When LiN in Pmmm is calculated with r²SCAN, the formation energy is -0.39 eV/atom.
We ran r²SCAN on Li5VB4 in #166 and found that its volume is 12.9 Å³ per atom.